Calculated properties

Crystal	Space group	Case	Method	Lowest optical phonon frequency at Γ (imaginary shown as negative) [cm-1]
Sr2TiSnO6	I4/m	ε_[100] = +0.8%, uniaxial	PBEsol	-57.10
LiBaAs	P-6m2	biaxial ε∥ = -1.2%, (0001) plane	RPBE	75.27
CaPd2P2	I4/mmm	-	PBEsol	80.15
TiMoN2	P-3m1	in the ZrMoN2 lattice	PET-OMAD-S (machine-learned potential)	156.8
rutile TiO2	P42/mnm	-3% biaxial strain in the (001) plane	PBEsol	86.31
GeSi3O8	C2	under 8 GPa pressure	rigid-ion Morse (force field)	98.54
Al2NP	P3m1	-	LDA	146.8
InFeO3	Pm-3m	-	SevenNet-0 (machine-learned potential)	-214.2
fluorite-type CoSi2	-	biaxial ε∥ = -4.5%, (001) plane	r2SCAN	304.7
SnGeSi2O8	C2	-	rigid-ion Morse (force field)	45.83
Mg2PbBiBr3	P4/mmm	-	PET-OMat-S (machine-learned potential)	-127.2
1T-TiSe2	P-3m1	biaxial ε∥ = +1.5%, (0001) plane	LDA	143.2